Computed values

Formula; Symmetry; Case; Theory; Remark; E_surf [J/m2]
Rb2Mn3O4; C2/c; (010) surface, ending in 2 Rb (out of Rb2Mn2O2) over 2 O, Mn2O2 (out of Rb2Mn2O2) and Mn; r2SCAN+U; The ionisation energy lies outside the usual range, so it may be wrong; 0.53